amorphous HfO2 between TiN(001) electrodes with 5.2 more O per nm², O atom (bonded to 1 Al at 1.90 Å, 1 Ti at 1.92 Å and 1 Hf at 2.09 Å; bonded to the added Al; 1.5 Å into the amorphous HfO2 from the electrode's outer plane) at Al on N's site (0.7 Å outside the electrode's outer plane) in a stack
functional: r2SCAN ΔSCF
remark: atoms' shifts narrowly missed their lab check; one small model of the interface; the stack has a lower, rebuilt form; includes a wider rearrangement of the stack; atoms move off their sites; the shift's zero is unsure by a few tenths of an eV
E_B(O 1s) − ⟨E_B⟩(O 1s in defect-free amorphous HfO2, 3–5.5 Å from the metal): 0.18 eV

glassy In2O3, O atom (bonded to 3 In; 3.55 Å from the defect) at interstitial H (charge -1; as H on metal; nearest metals In at 2.0 Å, In at 2.0 Å, In at 2.6 Å, In at 2.8 Å and In at 3.4 Å)
functional: HSE06 on r2SCAN geometries
remark: such values missed their lab check; a learned potential made the glass; usually not the lowest form at this charge
NQCC C_Q for ¹⁷O: 4.65 MHz

anosovite-type tantalum(V) nitride, H interstitial
functional: HSE06
nearest-neighbour H–N distance, charge state +1: 1.04 Å

a free-standing (100) film of 2 cation layers cut from cubic (Fm-3m) HfO2, bare, held to its symmetry
functional: one-shot HSE06 on r2SCAN+rVV10 orbitals and geometries
remark: not checked against measurements; keeps its phase only while its symmetry is held; the k-mesh can miss a band edge
mean electron affinity χ of the two faces, referenced to the bulk conduction band minimum: 3.93 eV

the gas-phase dissociation SnF2(OH) → SnF(OH) + F
functional: ωB97M-V//ωB97X-D3(BJ)
remark: not checked against measurements
BDE at 0 K: 2.68 eV

56° asymmetrical (-1 1 -10)//(1 0 1) boundary in C11b-structured MoSi2
functional: r2SCAN
excess volume per unit area: 0.41 Å
shortest Si-Si contact: 2.27 Å
shortest Si-Mo contact: 2.44 Å
shortest Mo-Mo contact: 3.02 Å

NH2/H-terminated AlN(10-10) (one NH2 on each surface Al, one H on each surface N), band of the Al-N stretch of NH2 bonded to Al (mixed with the motion of the slab's own bonds; 2 modes per cell) at the reacting site before the step N-H* + Hf(NEtMe)4 → N-Hf(NEtMe)3* + HNEtMe, lateral cell size 0.9 nm²
functional: PBEsol
remark: not checked against measurements; rough, from few k-points
integrated IR absorption intensity per cell, summed over both in-plane polarisations: 19 km/mol

amorphous SiO2 with 4.1 OH per nm², N atom (in C12H31MoN4; bonded to H, 2 C and Mo) of reacted Mo(NtBu)2(NMe2)2 (turned into C12H31MoN4 (with H from the slab, on O)), coverage 0.34 per nm²
functional: r2SCAN+rVV10
remark: one small patch, and a learned potential made the glass; the surface is metastable, as it has a lower form; other products may be lower
d_N-H: 1.02 Å
smallest bond length d(N–C): 1.47 Å
largest bond length d(N–C): 1.48 Å
d_N-Mo: 2.35 Å
height z (z = 0 at the top heavy atom of the adsorbate-free surface): -0.4 Å

amorphous Al2O3 with 7.2 OH per nm², (tert-butyl)(dimethylamino)dimethylsilane adsorbed, 1.11 nm² cell
functional: r2SCAN+rVV10
remark: not checked against measurements; one patch of a glass that a learned potential made; the slab has a lower form
energy of molecular adsorption, with negative values meaning bound: -1.08 eV

rhombohedral indium gallium zinc oxide (R3m), La-for-Zn substitution, ordered structure, +1 charge state
functional: PBEsol
remark: its small supercell probably lowers the symmetry
minimum principal value of the onsite force-constant tensor Φ_ii of the lanthanum atom: 13.7 eV/Å²
on-site force constant of La along the intermediate principal axis: 13.7 eV/Å²
maximum principal value of the onsite force-constant tensor Φ_ii of the lanthanum atom: 21.1 eV/Å²

host O atom near the interface of a-Al2O3 on a-InGaZn4O7, 1.3 Å into the amorphous Al2O3 from interface 2, total charge +1, reaction: O-H → H on another O, sought towards the channel's middle
functional: HISS
remark: one path at one site in one model; the reactants have a lower arrangement; not checked against measurements
forward barrier height: 0.28 eV

Si vacancy near the SiO2/4H-SiC interface, with SiO2 on both polar faces, 6.4 Å into the 4H-SiC from interface 2, the C face, (000-1), of 4H-SiC against SiO2, at a site bonded to 4 C, Fermi level at the VBM of 4H-SiC, against Si
functional: HISS
remark: one site in one model; the defect moves or rebonds away from this site; a broken-symmetry spin state; not checked against measurements
ΔE_f, charge state 0: 7.99 eV

ligand exchange between [TeOF4(OH)]⁻ and HF yielding [TeOF5]⁻ and H2O in aqueous solution
functional: PBE0-D3(BJ)/SMD//B3LYP-D4 with 12 explicit outer waters
remark: not checked against measurements, and ωB97M-V/SMD's mean absolute error on binding constants is 1.8 log units
log K at 25 °C: -4.8

ScCu4Sn (F-43m), r2SCAN structure
functional: r2SCAN + Boltzmann transport with a constant mean free path
remark: this method missed its lab check; the lattice has imaginary phonons at 295 K in one or more functionals
apparent carrier concentration from the magnitude of the mean Hall coefficient at 295 K: 2.71 ×10²² cm⁻³
295 K Hall mobility per nm of MFP: 1.85 cm²/Vs

electron-impact cracking of IrF3Cl gas to IrF3⁺ + Cl + 2e⁻
functional: CCSD(T)//ωB97X-D3(BJ)
remark: not checked against measurements; includes a large, rough spin-orbit shift; a ground state's spin is unsure
thermochemical onset at 0 K: 13.66 eV

gas-phase bond cleavage in SbOBr3⁻ yielding SbOBr2 + Br⁻
functional: ωB97M-V//ωB97X-D3(BJ)
remark: not checked against measurements
energy change on dissociation at 0 K: 1.99 eV

AlHCl2* → AlHCl* + Cl* on Co(0001)
functional: optB88-vdW//rev-vdW-DF2
remark: this method puts whole depositions too far uphill; a bond is so stretched that an adsorbate may be little more than its pieces
energy of reaction with all species adsorbed separately: -0.04 eV

C (Fd-3m), in uniaxial strain normal to (111), lateral lattice held
functional: r2SCAN
length of the most stretched C–C bond at 0% tensile strain: 1.541 Å
length of the most stretched C–C bond at 1.2% tensile strain: 1.559 Å
length of the most stretched C–C bond at 3% tensile strain: 1.588 Å
length of the most stretched C–C bond at 6% tensile strain: 1.641 Å
length of the most stretched C–C bond at 9% tensile strain: 1.702 Å
length of the most stretched C–C bond at 12% tensile strain: 1.774 Å

surface reaction CH2NH_ads → CH2_ads + NH_ads at the Ni/Si-terminated (111) surface of NiSi
functional: r2SCAN+rVV10//rev-vdW-DF2
remark: not checked against measurements
energy of reaction with all species adsorbed separately: -0.43 eV

gas-phase reaction GaMe2(OMe) → GaMe(OMe) + Me
functional: a collision-limit estimate on ωB97M(2)//PBE0-D3(BJ)
remark: not checked against measurements
upper-bound log10 k(p→∞) at 200 °C, with k in s⁻¹: -16.8
upper-bound log10 k(p→∞) at 300 °C, with k in s⁻¹: -10.7
upper-bound log10 k(p→∞) at 400 °C, with k in s⁻¹: -6.4

beta-gallium oxide, N interstitial, charge +1, spin 1, about Cs symmetry, nucleus: O with 3 Ga at 1.84 to 1.94 Å, 3.4 Å from the atom with the most spin, mean of 2 alike
functional: r2SCAN on HSE06 geometries
nuclear quadrupole coupling constant of ¹⁷O: 5.57 MHz
spin-up minus spin-down electron count in the atom's Voronoi cell: 0.019 electrons

Si(110):H, one H on each top Si atom, after substituting Cl for 7.2 H per nm², reaction H(surface) + 1/2 Cl2(g) → Cl(surface) + 1/2 H2(g), lateral cell area of 1.25 nm²
functional: HSE06//r2SCAN+rVV10
remark: r2SCAN+rVV10 missed its lab check on metals
mean differential reaction energy over the range from zero to this coverage: -1.45 eV

the gas-phase dissociation ReO2Me⁻ → Re(O)Me⁻ + O
functional: ωB97M-V//ωB97X-D3(BJ)
remark: not checked against measurements; a ground state's spin is unsure
energy change on dissociation at 0 K: 7.77 eV

lone Sn ad-atom directly on TiN(100), with no layer in between
functional: RPBE
remark: the same calculation in r2SCAN+rVV10 missed its lab check on barriers; the program warned about an electronic state
minimum activation energy for surface diffusion by hopping: 0.624 eV